According to ωB97M-V//ωB97X-D3(BJ), the gas-phase dissociation GeH3(iBu)⁺ → GeH3 + iBu⁺ (rearranged) (remark: not checked against measurements) has a dissociation energy (T = 0 K) of 0.32 eV.

According to r²SCAN+rVV10, wurtzite AlN with Gd on 33.3% of the cation sites ((0001) film at +1% biaxial strain, one quasi-random Al32Gd16N48 cell) (remark: this method missed its lab check) has a piezoelectric coupling coefficient kt^2 of 12.0 %.

At the optB88-vdW//rev-vdW-DF2 level, the loss of one Cl atom from adsorbed BCl₃ to the Cu(111) surface, leaving BCl₂* and Cl* (remark: the same calculation in rev-vdW-DF2 missed its lab check) shows an intrinsic activation energy of the surface step, from the adsorbed reactant of 0.18 eV and a transition-state energy referenced to the vapor-phase reactant of -0.22 eV.

According to r²SCAN molecular dynamics, a recoiling N atom in AlN (P63mc) (wurtzite structure, bonded to 4 Al, 192-atom cell at 0 K, kicked about 3° off [11-20], 38° from pointing at a bonded neighbour, on a line that passes 0.2 Å from the N atom 3.1 Å ahead, one trajectory after a recoil of 20.6 eV) has a ΔE_pot at 292.53 fs (relative to the pristine crystal) of 13.01 eV.